Task: estimate the r²SCAN result for S substituting for Co at the Σ5 (310)[001] symmetric tilt grain boundary in fluorite CoSi$_2$ (one impurity atom per 0.89 nm²) (remark: not checked against measurements; a lower, rearranged form isn't counted).
Answer: energy of the solute at its most stable segregation site minus that on a substitutional site in bulk CoSi$_2$ -0.38 eV

Task: estimate the r²SCAN result for carbon substituting for Si at the coincidence-matched interface of Si-terminated CoSi$_2$(111) and bcc Ta(110) (in place of silicon at 0.1 Å from the interface, solute coverage of one atom per 1.22 nm², 5 surface cells matched to 8, twisted by 24.7°, tantalum under 0.5% and -1.5% strain) (remark: not checked against measurements; an idealized interface, with no sites tried inside the Ta; the solute relaxes over 1 Å off that site).
Answer: E$_{seg}$ relative to a substitutional site in bulk CoSi$_2$ (negative if bound) -1.53 eV

Task: estimate the r²SCAN result for Al replacing Si at the CoSi$_2$(111)/w-AlN(000$\bar{1}$) coincidence interface (Si-terminated CoSi$_2$, N-terminated AlN) (solute replacing Si, d = 1.1 Å from the interface plane, solute density 1/1.10 nm⁻², coincidence cell 9:13, twist 13.9°, ε(AlN) = 0.7%, 0.7%) (remark: not checked against measurements; an idealized interface, with no sites tried inside the AlN).
Answer: E$_{seg}$ relative to a substitutional site in bulk CoSi$_2$ (negative if bound) -0.50 eV

Task: estimate the r²SCAN result for Cu substituting for Co at the coincidence interface of Si-terminated CoSi2(111) with Ru(0001) (one solute atom per 0.86 nm², matched at 7:13 surface cells, rotated by 5.2°, Ru strained by 2% and 2%) (remark: not checked against measurements; an idealized interface, with no sites tried inside the Ru).
Answer: energy of the solute at its most stable segregation site minus that on a substitutional site in bulk CoSi$_2$ -0.23 eV